First-principles data

the reactant complex of the gas-phase silylation YCl3 + Si2Cl6 → Y(SiCl3)Cl2 + SiCl4, singlet | ωB97X-D3(BJ) | r_Si–Cl (bond formed during the reaction) 3.50 angstrom | Mayer bond order of the new Si–Cl bond made by the reaction 0.05
the transition state of the gas-phase ligand exchange GeH3Cl + SiH4 → GeH4 + SiH3Cl, singlet path | ωB97X-D3(BJ) | length of the developing silicon–chlorine bond 2.51 angstrom | Mayer bond order of the incipient Si···Cl bond 0.49
initial complex of YCl₃ with SiH₂I₂ on the gas-phase ligand-exchange pathway to YCl₂I + SiH₂ClI, singlet | ωB97X-D3(BJ) | r_Si–Cl (bond formed during the reaction) 3.73 angstrom | Mayer bond order of the new Si–Cl bond made by the reaction 0.02
transition state of the gas-phase ligand exchange Al(CH3)2Cl + Si(CH3)3(N(CH3)2) → Al(N(CH3)2)(CH3)2 + SiCl(CH3)3, singlet path | ωB97X-D3(BJ) | length of the developing silicon–chlorine bond 2.23 angstrom | Mayer bond order of the incipient Si···Cl bond 0.75